clean tungsten (110) surface, H2O adsorbed on a full inhibitor layer of benzenethiol (bound by PhSH → C6H5S* + ½ H2; 2.0 per nm²), 1.48 nm² cell
functional: transition-state theory on r²SCAN+rVV10
remark: this method missed its lab check on layers' densities and losses
Arrhenius E_des for intact molecular desorption at 250 °C: 0.24 eV
log10 of the attempt frequency for molecular desorption in s⁻¹ at 250 °C: 14.5
common logarithm of k_des in s⁻¹ for the molecularly adsorbed species leaving intact at 150 °C: 11.6
common logarithm of k_des in s⁻¹ for the molecularly adsorbed species leaving intact at 250 °C: 12.1
common logarithm of k_des in s⁻¹ for the molecularly adsorbed species leaving intact at 350 °C: 12.5
common logarithm of k_des in s⁻¹ for the molecularly adsorbed species leaving intact at 450 °C: 12.7

aminated m-HfO2(001) slab carrying bridge-bonded NH2 (3.8 nm⁻²) and bridge-bonded OH (3.8 nm⁻²), MoOCl4 adsorbed, 1.06 nm² cell
functional: transition-state theory on optB88-vdW//r²SCAN+rVV10
remark: not checked against measurements; the slab has a lower form
Arrhenius E_des for intact molecular desorption at 250 °C: 1.03 eV
common logarithm of k_des in s⁻¹ for the molecularly adsorbed species leaving intact at 150 °C: 5.8
common logarithm of k_des in s⁻¹ for the molecularly adsorbed species leaving intact at 250 °C: 8.2
common logarithm of k_des in s⁻¹ for the molecularly adsorbed species leaving intact at 350 °C: 9.7
common logarithm of k_des in s⁻¹ for the molecularly adsorbed species leaving intact at 450 °C: 10.9

methyl-functionalized amorphous SiO2 (model of SiOCH) with 2.8 Si-CH3/nm² and 1.4 OH/nm², (1,3-cyclohexadiene)(methylcyclopentadienyl)iridium adsorbed, 1.45 nm² cell
functional: transition-state theory on HSE06-D3(BJ)//r²SCAN+rVV10
remark: not checked against measurements; one patch of a glass that a learned potential made; the slab may have a lower form
Arrhenius E_des for intact molecular desorption at 250 °C: 0.79 eV
common logarithm of k_des in s⁻¹ for the molecularly adsorbed species leaving intact at 150 °C: 8.3
common logarithm of k_des in s⁻¹ for the molecularly adsorbed species leaving intact at 250 °C: 10.1
common logarithm of k_des in s⁻¹ for the molecularly adsorbed species leaving intact at 350 °C: 11.3
common logarithm of k_des in s⁻¹ for the molecularly adsorbed species leaving intact at 450 °C: 12.2

amorphous MoO3 with 4.1 OH per nm² (a model of molybdenum's native oxide), bis(ethylcyclopentadienyl)ruthenium adsorbed on a full inhibitor layer of 3-hexyne (bound by hexyne + H* → C6H11*; 2.7 per nm²), less one molecule per cell,, 1.46 nm² cell
functional: transition-state theory on rev-vdW-DF2//r²SCAN+rVV10
remark: not checked against measurements; one patch of a glass that a learned potential made; with estimated vibrations
Arrhenius E_des for intact molecular desorption at 250 °C: 0.62 eV
common logarithm of k_des in s⁻¹ for the molecularly adsorbed species leaving intact at 150 °C: 10.9
common logarithm of k_des in s⁻¹ for the molecularly adsorbed species leaving intact at 250 °C: 12.3

bare Mo(110), MoCl5 adsorbed on a full inhibitor layer of benzoic acid (bound by PhCOOH → C7H5O2* + ½ H2; 2.0 per nm²), less one molecule per cell,, 1.54 nm² cell
functional: transition-state theory on rev-vdW-DF2//r²SCAN+rVV10
remark: not checked against measurements; the adsorbed precursor has a lower state, perhaps behind a barrier; with estimated vibrations
Arrhenius E_des for intact molecular desorption at 400 °C: 6.06 eV
common logarithm of k_des in s⁻¹ for the molecularly adsorbed species leaving intact at 250 °C: -40.3
common logarithm of k_des in s⁻¹ for the molecularly adsorbed species leaving intact at 400 °C: -27.3
common logarithm of k_des in s⁻¹ for the molecularly adsorbed species leaving intact at 550 °C: -19.1

OH-covered wurtzite CoO(0001) (5.7 bridging OH/nm²) as a model for the native oxide on Co, tricarbonyl(trimethylenemethane)ruthenium adsorbed on a full inhibitor layer of 3-hexyne (bound by hexyne + H* → C6H11*; 2.8 per nm²), less one molecule per cell,, 1.40 nm² cell
functional: transition-state theory on optB88-vdW//r²SCAN+rVV10
remark: not checked against measurements; this method nearly closes the oxide's gap; with estimated vibrations
Arrhenius E_des for intact molecular desorption at 250 °C: 0.69 eV
common logarithm of k_des in s⁻¹ for the molecularly adsorbed species leaving intact at 150 °C: 9.3
common logarithm of k_des in s⁻¹ for the molecularly adsorbed species leaving intact at 250 °C: 10.9
common logarithm of k_des in s⁻¹ for the molecularly adsorbed species leaving intact at 350 °C: 12.0

clean copper (111) surface, triethylaluminium adsorbed on a full inhibitor layer of aniline (bound by aniline → C6H6N* + ½ H2; 5.4 per nm²), less one molecule per cell,, 1.48 nm² cell
functional: transition-state theory on optB88-vdW//r²SCAN+rVV10
remark: not checked against measurements; with estimated vibrations
Arrhenius E_des for intact molecular desorption at 250 °C: 0.78 eV
common logarithm of k_des in s⁻¹ for the molecularly adsorbed species leaving intact at 150 °C: 8.2
common logarithm of k_des in s⁻¹ for the molecularly adsorbed species leaving intact at 250 °C: 10.0
common logarithm of k_des in s⁻¹ for the molecularly adsorbed species leaving intact at 350 °C: 11.2

clean ruthenium (0001) surface, tetrakis(dimethylamido)hafnium adsorbed on a full inhibitor layer of pentanenitrile (bound by BuCN → C5H8N* + ½ H2; 2.5 per nm²), less one molecule per cell,, 1.57 nm² cell
functional: transition-state theory on r²SCAN+rVV10
remark: not checked against measurements; with estimated vibrations
Arrhenius E_des for intact molecular desorption at 250 °C: 2.15 eV
log10 of the attempt frequency for molecular desorption in s⁻¹ at 250 °C: 23.6
common logarithm of k_des in s⁻¹ for the molecularly adsorbed species leaving intact at 150 °C: -2.0
common logarithm of k_des in s⁻¹ for the molecularly adsorbed species leaving intact at 250 °C: 2.9
common logarithm of k_des in s⁻¹ for the molecularly adsorbed species leaving intact at 350 °C: 6.2

Si0.5Ge0.5(100)-(2×1) with the dangling bond of each dimer atom saturated by one H, bis(cyclopentadienyl)ruthenium adsorbed, 1.22 nm² cell
functional: transition-state theory on r²SCAN+rVV10
remark: not checked against measurements; one random arrangement of the alloy
Arrhenius E_des for intact molecular desorption at 250 °C: 0.47 eV
log10 of the attempt frequency for molecular desorption in s⁻¹ at 250 °C: 16.2
common logarithm of k_des in s⁻¹ for the molecularly adsorbed species leaving intact at 150 °C: 10.6
common logarithm of k_des in s⁻¹ for the molecularly adsorbed species leaving intact at 250 °C: 11.7
common logarithm of k_des in s⁻¹ for the molecularly adsorbed species leaving intact at 350 °C: 12.4
common logarithm of k_des in s⁻¹ for the molecularly adsorbed species leaving intact at 450 °C: 12.9

bare TiN(100), (cyclopentadienyl)tris(dimethylamido)zirconium adsorbed on a full inhibitor layer of aniline (bound by aniline → C6H6N* + ½ H2; 4.5 per nm²), less one molecule per cell,, 1.78 nm² cell
functional: transition-state theory on optB88-vdW//r²SCAN+rVV10
remark: not checked against measurements; with estimated vibrations
Arrhenius E_des for intact molecular desorption at 250 °C: 0.92 eV
common logarithm of k_des in s⁻¹ for the molecularly adsorbed species leaving intact at 150 °C: 8.0
common logarithm of k_des in s⁻¹ for the molecularly adsorbed species leaving intact at 250 °C: 10.1
common logarithm of k_des in s⁻¹ for the molecularly adsorbed species leaving intact at 350 °C: 11.5

bare TiC(100), tricarbonyl(trimethylenemethane)ruthenium adsorbed on a full inhibitor layer of butanethiol (bound by BuSH → C4H9S* + H*; 2.5 per nm²), less one molecule per cell,, 1.21 nm² cell
functional: transition-state theory on r²SCAN+rVV10
remark: not checked against measurements; with estimated vibrations
Arrhenius E_des for intact molecular desorption at 250 °C: 1.56 eV
log10 of the attempt frequency for molecular desorption in s⁻¹ at 250 °C: 19.9
common logarithm of k_des in s⁻¹ for the molecularly adsorbed species leaving intact at 150 °C: 1.3
common logarithm of k_des in s⁻¹ for the molecularly adsorbed species leaving intact at 250 °C: 4.8
common logarithm of k_des in s⁻¹ for the molecularly adsorbed species leaving intact at 350 °C: 7.3

clean platinum (111) surface, tris(acetylacetonato)ruthenium adsorbed, 1.67 nm² cell
functional: transition-state theory on rev-vdW-DF2//r²SCAN+rVV10
remark: this method missed its lab check on desorption; its electronic state is in doubt; the adsorbed molecule has a nearly broken bond
Arrhenius E_des for intact molecular desorption at 250 °C: 2.24 eV
common logarithm of k_des in s⁻¹ for the molecularly adsorbed species leaving intact at 150 °C: -5.0
common logarithm of k_des in s⁻¹ for the molecularly adsorbed species leaving intact at 250 °C: 0.1
common logarithm of k_des in s⁻¹ for the molecularly adsorbed species leaving intact at 350 °C: 3.6
common logarithm of k_des in s⁻¹ for the molecularly adsorbed species leaving intact at 450 °C: 6.0

clean cobalt (0001) surface, MoCl5 adsorbed on a full inhibitor layer of butanal (bound by butanal → C4H7O* + ½ H2; 6.1 per nm²), 1.47 nm² cell
functional: transition-state theory on optB88-vdW//r²SCAN+rVV10
remark: not checked against measurements; the adsorbed precursor is ionized, so this holds only at about one per cell; with estimated vibrations
Arrhenius E_des for intact molecular desorption at 400 °C: 0.93 eV
common logarithm of k_des in s⁻¹ for the molecularly adsorbed species leaving intact at 250 °C: 7.9
common logarithm of k_des in s⁻¹ for the molecularly adsorbed species leaving intact at 400 °C: 9.9
common logarithm of k_des in s⁻¹ for the molecularly adsorbed species leaving intact at 550 °C: 11.1

(2×1)-reconstructed Si(100) with each dimer capped by one NH2 and one H (NH2 groups all on the same side of the row), bis(cyclopentadienyl)ruthenium adsorbed, 1.18 nm² cell
functional: transition-state theory on HSE06-D3(BJ)//r²SCAN+rVV10
remark: not checked against measurements
Arrhenius E_des for intact molecular desorption at 250 °C: 0.61 eV
common logarithm of k_des in s⁻¹ for the molecularly adsorbed species leaving intact at 150 °C: 9.2
common logarithm of k_des in s⁻¹ for the molecularly adsorbed species leaving intact at 250 °C: 10.6
common logarithm of k_des in s⁻¹ for the molecularly adsorbed species leaving intact at 350 °C: 11.6
common logarithm of k_des in s⁻¹ for the molecularly adsorbed species leaving intact at 450 °C: 12.2

amorphous Si3N4 with 4.3 NH2 and 4.3 NH per nm², MoCl5 adsorbed on a full inhibitor layer of phenol (bound by phenol → C6H5O* + H*; 1.7 per nm²), less one molecule per cell,, 1.16 nm² cell
functional: transition-state theory on HSE06-D3(BJ)//r²SCAN+rVV10
remark: not checked against measurements; its electronic state is in doubt; one patch of a glass that a learned potential made; the slab has a lower form; with estimated vibrations
Arrhenius E_des for intact molecular desorption at 400 °C: 1.68 eV
common logarithm of k_des in s⁻¹ for the molecularly adsorbed species leaving intact at 250 °C: 3.1
common logarithm of k_des in s⁻¹ for the molecularly adsorbed species leaving intact at 400 °C: 6.7
common logarithm of k_des in s⁻¹ for the molecularly adsorbed species leaving intact at 550 °C: 9.0

Al2O3 (amorphous, 7.2 surface F per nm²), MoCl5 adsorbed, 1.11 nm² cell
functional: transition-state theory on rev-vdW-DF2//r²SCAN+rVV10
remark: not checked against measurements; includes a rearrangement of the surface; one patch of a glass that a learned potential made; the adsorbed molecule has a nearly broken bond; the slab has a lower form
Arrhenius E_des for intact molecular desorption at 250 °C: 1.28 eV
common logarithm of k_des in s⁻¹ for the molecularly adsorbed species leaving intact at 150 °C: 2.5
common logarithm of k_des in s⁻¹ for the molecularly adsorbed species leaving intact at 250 °C: 5.4
common logarithm of k_des in s⁻¹ for the molecularly adsorbed species leaving intact at 350 °C: 7.4
common logarithm of k_des in s⁻¹ for the molecularly adsorbed species leaving intact at 450 °C: 8.8

GaN(0001), with OH on three in four of the top Ga atoms and H2O on the rest, MoF6 adsorbed, 1.05 nm² cell
functional: transition-state theory on rev-vdW-DF2//r²SCAN+rVV10
remark: not checked against measurements; includes a surface proton's move; the polar slab has an unscreened field; the slab has a lower form
Arrhenius E_des for intact molecular desorption at 250 °C: 1.29 eV
common logarithm of k_des in s⁻¹ for the molecularly adsorbed species leaving intact at 150 °C: 3.6
common logarithm of k_des in s⁻¹ for the molecularly adsorbed species leaving intact at 250 °C: 6.6
common logarithm of k_des in s⁻¹ for the molecularly adsorbed species leaving intact at 350 °C: 8.6
common logarithm of k_des in s⁻¹ for the molecularly adsorbed species leaving intact at 450 °C: 10.0

clean rhodium (111) surface, (dimethylamino)trimethylsilane adsorbed, 0.99 nm² cell
functional: transition-state theory on optB88-vdW//r²SCAN+rVV10
remark: not checked against measurements; its electronic state is in doubt; r2SCAN+rVV10's magnetism here may be an artefact
Arrhenius E_des for intact molecular desorption at 250 °C: 1.22 eV
common logarithm of k_des in s⁻¹ for the molecularly adsorbed species leaving intact at 150 °C: 4.3
common logarithm of k_des in s⁻¹ for the molecularly adsorbed species leaving intact at 250 °C: 7.1
common logarithm of k_des in s⁻¹ for the molecularly adsorbed species leaving intact at 350 °C: 9.0
common logarithm of k_des in s⁻¹ for the molecularly adsorbed species leaving intact at 450 °C: 10.3

clean iridium (111) surface, MoO2Cl2 adsorbed on a full inhibitor layer of butanethiol (bound by BuSH → C4H9S* + ½ H2; 5.7 per nm²), 1.59 nm² cell
functional: transition-state theory on optB88-vdW//r²SCAN+rVV10
remark: not checked against measurements; with estimated vibrations
Arrhenius E_des for intact molecular desorption at 400 °C: 0.55 eV
common logarithm of k_des in s⁻¹ for the molecularly adsorbed species leaving intact at 250 °C: 11.1
common logarithm of k_des in s⁻¹ for the molecularly adsorbed species leaving intact at 400 °C: 12.3
common logarithm of k_des in s⁻¹ for the molecularly adsorbed species leaving intact at 550 °C: 13.0

hydroxylated monoclinic ZrO2(-111) with 4.5 bridging OH nm⁻², HfCl4 adsorbed on a full inhibitor layer of acetic acid (bound by AcOH + OH* → C2H3O2* + H2O; 4.5 per nm²), less one molecule per cell,, 1.33 nm² cell
functional: transition-state theory on HSE06-D3(BJ)//r²SCAN+rVV10
remark: not checked against measurements; with estimated vibrations
Arrhenius E_des for intact molecular desorption at 250 °C: 2.40 eV
common logarithm of k_des in s⁻¹ for the molecularly adsorbed species leaving intact at 150 °C: -11.4
common logarithm of k_des in s⁻¹ for the molecularly adsorbed species leaving intact at 250 °C: -5.9
common logarithm of k_des in s⁻¹ for the molecularly adsorbed species leaving intact at 350 °C: -2.2

amorphous InGaZnO4 with 6.9 OH per nm², tricarbonyl(trimethylenemethane)ruthenium adsorbed on a full inhibitor layer of aniline (bound by aniline + OH* → C6H6N* + H2O; 4.3 per nm²), 1.16 nm² cell
functional: transition-state theory on optB88-vdW//r²SCAN+rVV10
remark: not checked against measurements; one patch of a glass that a learned potential made; the slab has a lower form; with estimated vibrations
Arrhenius E_des for intact molecular desorption at 250 °C: 0.62 eV
common logarithm of k_des in s⁻¹ for the molecularly adsorbed species leaving intact at 150 °C: 10.2
common logarithm of k_des in s⁻¹ for the molecularly adsorbed species leaving intact at 250 °C: 11.6
common logarithm of k_des in s⁻¹ for the molecularly adsorbed species leaving intact at 350 °C: 12.5

amorphous TiO2 with 4.1 OH per nm², Mo(C6H6)2 adsorbed, 1.46 nm² cell
functional: transition-state theory on optB88-vdW//r²SCAN+rVV10
remark: not checked against measurements; a structure isn't fully relaxed; an electron probably moves on adsorption; one patch of a glass that a learned potential made; the adsorbed molecule is an ion
Arrhenius E_des for intact molecular desorption at 250 °C: 1.39 eV
common logarithm of k_des in s⁻¹ for the molecularly adsorbed species leaving intact at 150 °C: -0.1
common logarithm of k_des in s⁻¹ for the molecularly adsorbed species leaving intact at 250 °C: 3.1
common logarithm of k_des in s⁻¹ for the molecularly adsorbed species leaving intact at 350 °C: 5.2
common logarithm of k_des in s⁻¹ for the molecularly adsorbed species leaving intact at 450 °C: 6.7

SiC (4H polytype, (0001) surface, one H bound to each top Si), bis(ethylbenzene)molybdenum adsorbed, 0.98 nm² cell
functional: transition-state theory on optB88-vdW//r²SCAN+rVV10
remark: not checked against measurements; a structure isn't fully relaxed; crowded by its periodic images; on the hexagonally stacked one of this polytype's two terraces
Arrhenius E_des for intact molecular desorption at 250 °C: 0.92 eV
common logarithm of k_des in s⁻¹ for the molecularly adsorbed species leaving intact at 150 °C: 6.7
common logarithm of k_des in s⁻¹ for the molecularly adsorbed species leaving intact at 250 °C: 8.8
common logarithm of k_des in s⁻¹ for the molecularly adsorbed species leaving intact at 350 °C: 10.2
common logarithm of k_des in s⁻¹ for the molecularly adsorbed species leaving intact at 450 °C: 11.2